{"formula": "SnInCu6", "sg": "P-6m2", "xc": "MACE-MPA-0 (machine-learned potential)", "minimum optical phonon frequency ω_min at the Γ point (imaginary modes negative) [cm-1]": 73.84}
{"formula": "NiTiC", "sg": "P-62m", "case": "neutral vacancy on the nickel sublattice, vs. pure elements, 27 atoms/cell", "xc": "r2SCAN meta-GGA", "formation energy E_f [eV]": 0.68}